{"compound": "niobium mononitride", "space_group": "Fm3̄m, #225", "system": "fully relaxed (001)[110] shear deformation", "method": "r2SCAN meta-GGA", "remark": "in r2SCAN the structure is unstable, or nearly so, even before it's strained", "separation of the niobium–nitrogen neighbours most extended by the load when sheared to 15.8% strain [angstrom]": 2.239, "separation of the niobium–nitrogen neighbours most extended by the load when sheared to 17.5% strain [angstrom]": 2.246, "separation of the niobium–nitrogen neighbours most extended by the load when sheared to 21% strain [angstrom]": 2.261, "separation of the niobium–nitrogen neighbours most extended by the load when sheared to 24.5% strain [angstrom]": 2.279, "separation of the niobium–nitrogen neighbours most extended by the load when sheared to 28% strain [angstrom]": 2.298, "separation of the niobium–nitrogen neighbours most extended by the load when sheared to 31.5% strain [angstrom]": 2.323}